Calculated properties

(110) Ga2TeS2 surface [I4_1md], top layer Ga, then half a plane of S and Te, from the bulk band edges
functional: r²SCAN+rVV10
ionization potential (IP): 5.8 eV